- Ca$_{6}$As$_{3}$BrCl$_{2}$ (P31m): LDA (remark: doubtful: it includes the strain energy of another functional's geometry) excess enthalpy over a mechanical mixture of P3m1 Ca$_{2}$AsCl and P3m1 Ca$_{2}$AsBr 2.234 meV atom⁻¹